{"compound": "Nb3WMo4", "space_group": "P4/mmm", "method": "LDA (VWN)", "mean density of states in a window of roughly ±0.2 eV centred on EF [states/eV per atom]": 0.557}
{"compound": "PbTa₂", "space_group": "I4/mmm", "system": "-3.6% (110) biaxial strain", "method": "GGA-PBEsol", "mean density of states in a window of roughly ±0.2 eV centred on EF [states/eV per atom]": 0.400, "average band velocity magnitude at EF [10⁵ m/s]": 5.120, "strain energy [meV/atom]": 57.69, "mean in-plane normal stress in the tension-positive convention [GPa]": -14.61}
{"compound": "Al₆Zn₂Ru", "space_group": "P6̄2m", "method": "HSEsol", "mean density of states in a window of roughly ±0.2 eV centred on EF [states/eV per atom]": 0.326}
{"compound": "NaNiTiS4", "space_group": "Cm", "system": "at 2.5 GPa", "method": "r2SCAN-L", "mean density of states in a window of roughly ±0.2 eV centred on EF [states/eV per atom]": 0.505}
{"compound": "MoAs₂", "space_group": "P6̄m2", "system": "cell parameters taken from CrAs₂", "method": "GGA-PBEsol", "mean density of states in a window of roughly ±0.2 eV centred on EF [states/eV per atom]": 0.117}
{"compound": "Ag5Sn", "space_group": "R32", "system": "+1.2% biaxial strain in the (10-10) plane", "method": "HSE12s", "remark": "doubtful: the k-mesh, or the interpolation on it, may be too coarse", "mean density of states in a window of roughly ±0.2 eV centred on EF [states/eV per atom]": 0.235}
{"compound": "HfTaNbC3", "space_group": "P3m1", "method": "r²SCAN", "mean density of states in a window of roughly ±0.2 eV centred on EF [states/eV per atom]": 0.266, "polarization-averaged intraband plasma energy [eV]": 5.665, "unscreened plasma energy in the basal plane [eV]": 5.916, "bare c-axis plasma frequency ωp,c [eV]": 5.125, "(ρλ)_avg over directions [10⁻¹⁶ Ω m²]": 11.77, "ρλ perpendicular to the c-axis [10⁻¹⁶ Ω m²]": 10.87}
{"compound": "GaLuY₂O", "space_group": "P4/mmm", "system": "pressurized to 15 GPa", "method": "r²SCAN", "mean density of states in a window of roughly ±0.2 eV centred on EF [states/eV per atom]": 0.445}